Computed values

With LDA, we obtain for cubic As4SiS8 in F-43m, No. 216 (at 2 gigapascals) a mean electronic relative permittivity of 11.46, a long-wavelength refractive index (mean over directions) of 3.386 and a birefringence (extraordinary less ordinary index) of 0.000.